{"compound": "AgCuGeHgS4", "space_group": "I-4", "method": "r2SCAN meta-GGA", "G-modulus [GPa]": 21.6, "modulus of elasticity [GPa]": 58.6, "Poisson's ratio": 0.36, "ρ [g cm⁻³]": 5.55, "bulk modulus of elasticity [GPa]": 68.5, "universal elastic anisotropy (AU)": 0.86}
{"compound": "C4H8CdF4MoN2O4", "space_group": "P3_221", "method": "r2SCAN+rVV10", "G-modulus [GPa]": 11.9, "modulus of elasticity [GPa]": 31.0, "Poisson's ratio": 0.30, "ρ [g cm⁻³]": 2.88, "bulk modulus of elasticity [GPa]": 22.3, "universal elastic anisotropy (AU)": 0.86}
{"compound": "CoMn2NZn", "space_group": "P4/mmm", "method": "r2SCAN meta-GGA", "G-modulus [GPa]": 88.3, "modulus of elasticity [GPa]": 224, "Poisson's ratio": 0.27, "ρ [g cm⁻³]": 7.08, "bulk modulus of elasticity [GPa]": 161, "universal elastic anisotropy (AU)": 0.14}
{"compound": "B8CaH4O15", "space_group": "P2_1", "method": "r2SCAN meta-GGA", "G-modulus [GPa]": 28.5, "modulus of elasticity [GPa]": 67.5, "Poisson's ratio": 0.18, "ρ [g cm⁻³]": 2.14, "bulk modulus of elasticity [GPa]": 29.7, "universal elastic anisotropy (AU)": 3.8}
{"compound": "GaTiZn2", "space_group": "P4/mmm", "method": "r2SCAN meta-GGA", "G-modulus [GPa]": 78.0, "modulus of elasticity [GPa]": 192, "Poisson's ratio": 0.23, "ρ [g cm⁻³]": 7.04, "bulk modulus of elasticity [GPa]": 118, "universal elastic anisotropy (AU)": 0.10}
{"compound": "C24H26Cl2N4O12", "space_group": "P2/c", "method": "r2SCAN+rVV10", "G-modulus [GPa]": 8.5, "modulus of elasticity [GPa]": 22.6, "Poisson's ratio": 0.32, "ρ [g cm⁻³]": 1.64, "bulk modulus of elasticity [GPa]": 15.7, "universal elastic anisotropy (AU)": 9.1}
{"compound": "Ga5RuSc", "space_group": "P4/mmm", "method": "r2SCAN meta-GGA", "G-modulus [GPa]": 50.3, "modulus of elasticity [GPa]": 130, "Poisson's ratio": 0.29, "ρ [g cm⁻³]": 6.96, "bulk modulus of elasticity [GPa]": 104, "universal elastic anisotropy (AU)": 0.72}
{"compound": "Pt5V", "space_group": "Cmmm", "method": "r2SCAN meta-GGA", "G-modulus [GPa]": 96.7, "modulus of elasticity [GPa]": 258, "Poisson's ratio": 0.33, "ρ [g cm⁻³]": 19, "bulk modulus of elasticity [GPa]": 256, "universal elastic anisotropy (AU)": 0.30}
{"compound": "As2BaMnRu", "space_group": "I-4m2", "method": "r2SCAN meta-GGA", "G-modulus [GPa]": 38.5, "modulus of elasticity [GPa]": 97.9, "Poisson's ratio": 0.27, "ρ [g cm⁻³]": 6.85, "bulk modulus of elasticity [GPa]": 71.3, "universal elastic anisotropy (AU)": 0.24}
{"compound": "Lu2Te5O13", "space_group": "P-1", "method": "r2SCAN+rVV10", "G-modulus [GPa]": 34.7, "modulus of elasticity [GPa]": 84.9, "Poisson's ratio": 0.22, "ρ [g cm⁻³]": 6.78, "bulk modulus of elasticity [GPa]": 49.5, "universal elastic anisotropy (AU)": 0.95}
{"compound": "Sr2Pt3AuGa4", "space_group": "P-4m2", "method": "r2SCAN meta-GGA", "G-modulus [GPa]": 21.2, "modulus of elasticity [GPa]": 59.3, "Poisson's ratio": 0.40, "ρ [g cm⁻³]": 10.2, "bulk modulus of elasticity [GPa]": 99.2, "universal elastic anisotropy (AU)": 1.5}
{"compound": "Sr4CaFe5O15", "space_group": "P4/m", "method": "r2SCAN+U", "G-modulus [GPa]": 101, "modulus of elasticity [GPa]": 251, "Poisson's ratio": 0.25, "ρ [g cm⁻³]": 5.35, "bulk modulus of elasticity [GPa]": 166, "universal elastic anisotropy (AU)": 0.04}
{"compound": "HfTiSi4", "space_group": "Amm2", "method": "r2SCAN meta-GGA", "G-modulus [GPa]": 108, "modulus of elasticity [GPa]": 256, "Poisson's ratio": 0.18, "ρ [g cm⁻³]": 6.17, "bulk modulus of elasticity [GPa]": 131, "universal elastic anisotropy (AU)": 0.33}
{"compound": "MgO7P2V", "space_group": "P2_1/c", "method": "r2SCAN+U", "G-modulus [GPa]": 64.1, "modulus of elasticity [GPa]": 164, "Poisson's ratio": 0.28, "ρ [g cm⁻³]": 3.35, "bulk modulus of elasticity [GPa]": 124, "universal elastic anisotropy (AU)": 0.77}
{"compound": "Zr2TiN", "space_group": "Immm", "method": "r2SCAN meta-GGA", "G-modulus [GPa]": 77.8, "modulus of elasticity [GPa]": 199, "Poisson's ratio": 0.28, "ρ [g cm⁻³]": 5.99, "bulk modulus of elasticity [GPa]": 146, "universal elastic anisotropy (AU)": 0.44}
{"compound": "Sc6Rh5", "space_group": "Immm", "method": "r2SCAN meta-GGA", "G-modulus [GPa]": 49.0, "modulus of elasticity [GPa]": 130, "Poisson's ratio": 0.33, "ρ [g cm⁻³]": 6.64, "bulk modulus of elasticity [GPa]": 125, "universal elastic anisotropy (AU)": 0.53}